Task: estimate the r2SCAN+rVV10 shifted to the HSE06 gap result for C10H8BrNO3 (P21).
Answer: refractive index at long wavelengths 1.83, electronic permittivity 3.35, refractive index at 589 nm 1.89, birefringence at long wavelengths 0.435, birefringence at 589 nm 0.510 and Abbe number 17

Task: estimate the r2SCAN+rVV10 shifted to the HSE06 gap result for AuTl2RbO2 (Pnnm, No. 58).
Answer: refractive index at long wavelengths 2.42, electronic permittivity 5.84, refractive index at 589 nm 2.63, birefringence at long wavelengths 0.139, birefringence at 589 nm 0.350 and onset of direct absorption at 1 per μm 1.43 eV

Task: estimate the r2SCAN shifted to the HSE06 gap result for KClO2 (Cmcm, No. 63).
Answer: refractive index at long wavelengths 1.63, electronic permittivity 2.64, refractive index at 589 nm 1.64, birefringence at long wavelengths 0.308, birefringence at 589 nm 0.324 and Abbe number 49

Q: What does r2SCAN shifted to the HSE06 gap + SOC give for BiAgCa2S4 (Fmm2, No. 42)?
A: The refractive index at long wavelengths is 3.18, the electronic permittivity is 10.1, the refractive index at 589 nm is 3.25, the birefringence at long wavelengths is 0.351, the birefringence at 589 nm is 0.199 and the onset of direct absorption at 1 per μm is 0.79 eV.